Computed values

* gas-phase ion-pair formation e⁻ + V(O)Et3 → V(O)Et2⁻ (rearranged) + C2H5⁺ + e⁻: ωB97M-V//ωB97X-D3(BJ) (remark: not checked against measurements) thermochemical threshold at 0 K 8.67 eV
* non-attaching electron-impact ion-pair formation Co(CO)2(NO)(thf) → Co(CO)2(NO)⁻ + THF⁺ in the gas phase, thf: tetrahydrofuran: r2SCAN-D4//ωB97X-D3(BJ) (remark: not checked against measurements) thermochemical threshold at 0 K 7.73 eV
* gas-phase dissociative ionization e⁻ + TaCl3(OiPr)2 → TaCl2(OiPr)2⁺ + Cl + 2 e⁻: ωB97M-V//ωB97X-D3(BJ) (remark: not checked against measurements) thermochemical threshold at 0 K 9.71 eV
* gas-phase ion-pair formation e⁻ + CoCp(py) → CoCp⁻ + pyridine⁺ + e⁻, py: pyridine: r2SCAN-D4//ωB97X-D3(BJ) (remark: not checked against measurements; a structure keeps a stray imaginary mode) thermochemical threshold at 0 K 9.64 eV
* gas-phase reaction e + TaCl5(AsH3) → TaCl4(AsH3) + Cl⁺ + 2e: CCSD(T)//ωB97X-D3(BJ) (remark: not checked against measurements) thermochemical threshold at 0 K 16.55 eV
* gas-phase dissociative electron attachment e⁻ + SbMe2(OSiMe3) → SbMe2 + OSiMe3⁻: PBE0-D3(BJ)//ωB97X-D3(BJ) (remark: not checked against measurements) thermochemical threshold at 0 K 0.83 eV
* gas-phase dissociative ionization e⁻ + MnCp(C2Me2)(CO) → MnCp(CO) + MeC≡CMe⁺ + 2 e⁻, C2Me2: 2-butyne: B2GP-PLYP-D3(BJ)//ωB97X-D3(BJ) (remark: not checked against measurements; a ground state's spin is unsure; spin-contaminated) thermochemical threshold at 0 K 10.69 eV
* gas-phase dissociative ionization e⁻ + LaH(OiPr)2 → La(OiPr)2⁺ + H + 2 e⁻: B2GP-PLYP-D3(BJ)//ωB97X-D3(BJ) (remark: not checked against measurements) thermochemical threshold at 0 K 7.36 eV
* gas-phase negative ion formation via e⁻ + Ge(GeH3)Cl3 → Ge(GeH3)Cl2⁻ + Cl: CCSD(T)//ωB97X-D3(BJ) (remark: not checked against measurements) thermochemical threshold at 0 K 0.78 eV
* gas-phase dissociative ionization e⁻ + Cu(acac)(NMe3) → Cu(NMe3) + acac⁺ (rearranged) + 2 e⁻, acac: acetylacetonato: PBE0-D3(BJ)//ωB97X-D3(BJ) (remark: not checked against measurements) thermochemical threshold at 0 K 12.31 eV
* gas-phase dissociative electron attachment e⁻ + MnCp(C2H4)(CO)2 → Mn(C2H4)(CO)2⁻ + Cp: ωB97M-V//ωB97X-D3(BJ) (remark: not checked against measurements; the double hybrid and the other functionals disagree; spin-contaminated) thermochemical threshold at 0 K 2.55 eV
* gas-phase dissociative electron attachment e⁻ + Co(MeCp)(C4H6) → Co(MeCp)⁻ + 1,3-C4H6, ligand: butadiene: r2SCAN-D4//ωB97X-D3(BJ) (remark: not checked against measurements) thermochemical threshold at 0 K 2.27 eV
* acac⁺ (rearranged) + Pd(NH2) + 2 e⁻ dissociative-ionization channel of e⁻ + Pd(NH2)(acac) in the gas phase, acac: acetylacetonato: B2GP-PLYP-D3(BJ)//ωB97X-D3(BJ) (remark: not checked against measurements) thermochemical threshold at 0 K 11.42 eV
* gas-phase dissociative ionization e⁻ + FeCpEt(CO)2 → FeCp(CO)2 + C2H5⁺ + 2 e⁻: B2GP-PLYP-D3(BJ)//ωB97X-D3(BJ) (remark: not checked against measurements; spin-contaminated) thermochemical threshold at 0 K 10.11 eV
* gas-phase ion-pair formation e⁻ + MnCp(CO)(NH3) → Mn(CO)(NH3)⁺ + Cp⁻ + e⁻: PBE0-D3(BJ)//ωB97X-D3(BJ) (remark: not checked against measurements; a ground state's spin is unsure) thermochemical threshold at 0 K 6.83 eV
* the gas-phase dissociative ionization e⁻ + Zr(NMe2)(OH)2 → Zr(OH)2 + NMe2⁺ (rearranged) + 2 e⁻: CCSD(T)//ωB97X-D3(BJ) (remark: not checked against measurements; a ground state's spin is unsure) thermochemical threshold at 0 K 9.91 eV